Computed values

When silica (SiO2) [No. 15] is calculated with PBE+D3 (remark: doubtful), the hole effective mass (harmonic mean over directions) is 3.663 mₑ.